First-principles data

ωB97X-D3(BJ) predicts that the product complex of the gas-phase protolysis Ni(CH2CHCH2)Cp + (CH3)3CNH2 → Ni((CH3)3CNH)Cp + CH3CHCH2 (multiplicity: singlet) has a d(Ni–C) for the bond broken by the reaction of 2.04 Å, a bond order (Mayer) of the Ni–C bond broken on going from reactants to products of 1.18, a d(H–N) for the bond broken by the reaction of 4.34 Å, a bond order (Mayer) of the H–N bond broken on going from reactants to products of 0.00, a Ni–N separation for the bond created by the reaction of 1.88 Å and a MBO of the Ni–N bond that forms in the reaction of 0.86.
ωB97X-D3(BJ) predicts that the transition state of the gas-phase ligand exchange Ni(CH2CHCH2)Cp + Al(C2H5)3 → Ni(C2H5)Cp + Al(CH2CHCH2)(C2H5)2 (step 1 of 2 on the singlet surface) (remark: spin-contaminated) has a d(Ni–C) for the bond broken by the reaction of 2.05 Å, a bond order (Mayer) of the Ni–C bond broken on going from reactants to products of 1.53, a d(Al–C) for the bond broken by the reaction of 2.02 Å, a bond order (Mayer) of the Al–C bond broken on going from reactants to products of 0.82, a Ni–C separation for the bond created by the reaction of 2.57 Å and a MBO of the Ni–C bond that forms in the reaction of 0.22.
ωB97X-D3(BJ) predicts that the transition state of the gas-phase protolysis Ni(CH2CHCH2)Cp + CH3C(O)OH → Ni(CH2CHCH2)(CH3C(O)O) + CpH (on the singlet potential energy surface) has a bond-breaking Ni···C distance of 2.19 Å, a Mayer bond order of the scissile nickel–carbon bond of 0.84, a bond-breaking H···O distance of 1.24 Å, a Mayer bond order of the scissile hydrogen–oxygen bond of 0.44, a distance between the Ni and O atoms of the bond being made of 1.94 Å and a Mayer bond order of the incipient Ni···O bond of 0.47.
ωB97X-D3(BJ) predicts that the gas-phase ligand exchange NiCl2 + Al(C2H5)3 → Ni(C2H5)Cl + Al(C2H5)2Cl has a d(Ni–C) of the new bond in the first product of 1.84 Å, a Mayer bond order of the new Ni-C bond in the first product of 1.03, a partial atomic charge (Hirshfeld) on Ni in product 1 of 0.14 e, an Al–Cl internuclear separation for the new bond in the second-listed product of 2.11 Å, a Mayer bond order (MBO) of the newly formed Al–Cl bond in the second product of 1.14 and a q(Al) (Hirshfeld, second product) of 0.56 e.